{"formula": "CaCuSbF", "sg": "P4/nmm", "xc": "r2SCAN+rVV10", "average volume per atom [Å^3/atom]": 18.4}
{"formula": "Ca2Y7As6", "sg": "P-3m1", "xc": "r2SCAN", "average volume per atom [Å^3/atom]": 28.6}